[rev-vdW-DF2] elementary step CHNH* + * → CNH* + H* on tetragonal MoSi2(112) with Si termination: C-H distance in the transition state (breaking bond) = 1.69 Å, magnitude of the transition state's imaginary frequency (rigid slab) = 774 cm-1, net Bader charge on the adsorbate in the transition state = -1.79 e, zero-point correction to the forward barrier = -0.14 eV
[rev-vdW-DF2] reaction ScCp2Cl* → Sc(cyclo[CCHCHCHCH])CpCl* + H* on Al/Sc-terminated Al3Sc(111): C-H distance in the transition state (breaking bond) = 1.34 Å, magnitude of the transition state's imaginary frequency (rigid slab) = 711 cm-1, net Bader charge on the adsorbate in the transition state = -1.00 e, zero-point correction to the forward barrier = -0.21 eV